First-principles data

With hybrid DFT (HSE06), we obtain for one excess H₂O, molecular or hydrolysed into two hydroxyls, in a-InGaO (In:Ga = 2:1) (at a site beside a void where it rests at charge 0 as two hydroxyls, with O bonded to Ga at 2.05 Å, In at 2.15 Å, In at 2.35 Å, and O bonded to Ga at 2.10 Å, In at 2.13 Å, In at 2.23 Å) (remark: a learned potential made the glass; not checked against measurements, and a related check on crystals missed; one site in one model) an energy of the dissociated state (two OH groups) relative to the molecular state of -0.96 eV.

Calculations on one extra H2O molecule (intact or dissociated into two OH groups) in low-density a-InGaZnO4 (5.53 g/cm³) (averaged over void-adjacent sites) with HISS (remark: a learned potential made the glass; not checked against measurements, and a related check on crystals missed) yield an energy of the dissociated state (two OH groups) relative to the molecular state of -0.52 eV.